First-principles data

[r²SCAN] V-Ir-Al compound V₆IrAl (Pm3̄, #200): dimensionless electron–phonon coupling λel-ph = 0.648, electron mean free path λ (300 K) = 2.477 nm
[GGA-PBEsol] W-Ni-Pt compound W₂NiPt (Pmmm, #47), at the lattice parameters of W₂RuPt: dimensionless electron–phonon coupling λel-ph = 0.769, electron mean free path λ (300 K) = 3.897 nm
[GGA-PBEsol] vanadium rhodium silicide V₆RhSi (Pm3̄, #200) (remark: doubtful): dimensionless electron–phonon coupling λel-ph = 1.181, electron mean free path λ (300 K) = 1.244 nm
[r²SCAN] Ru2IrAg (Pmmm): dimensionless electron–phonon coupling λel-ph = 0.581, electron mean free path λ (300 K) = 3.845 nm
[GGA-PBEsol] TiIr (Cmmm): dimensionless electron–phonon coupling λel-ph = 0.511, electron mean free path λ (300 K) = 4.839 nm
[GGA-PBEsol] MnP-type nickel monosilicide, (001) plane strained biaxially by +1.5%: dimensionless electron–phonon coupling λel-ph = 0.211, electron mean free path λ (300 K) = 15.16 nm
[GGA-PBEsol] NbSi (P213): dimensionless electron–phonon coupling λel-ph = 0.744, electron mean free path λ (300 K) = 4.445 nm
[r²SCAN] TiAuAl (Immm): dimensionless electron–phonon coupling λel-ph = 0.659, electron mean free path λ (300 K) = 2.889 nm
[r²SCAN] La-Ag-In compound La₂AgIn₃ (Cm, #8): dimensionless electron–phonon coupling λel-ph = 0.442, electron mean free path λ (300 K) = 4.724 nm
[r²SCAN] AuCu7 (Fm-3m): dimensionless electron–phonon coupling λel-ph = 0.151, electron mean free path λ (300 K) = 31.09 nm
[r²SCAN] Zr-Ti-Cu compound ZrTi₃Cu₄ (P4mm, #99), at the lattice parameters of ZrTi₃Au₄ (remark: doubtful): dimensionless electron–phonon coupling λel-ph = 0.406
[GGA-PBEsol] full-Heusler SnNi₂Zr: dimensionless electron–phonon coupling λel-ph = 0.758, electron mean free path λ (300 K) = 2.721 nm